compound	space group	system	method	remark	density of states within about 0.2 eV of the Fermi energy [states/eV per atom]
Ca$_3$Pd$_2$Au	P4/mmm	-	LDA	doubtful	0.411
AuAg$_3$	C2/m	(010) surface, 7.2 Å thick film	r2SCAN	-	0.261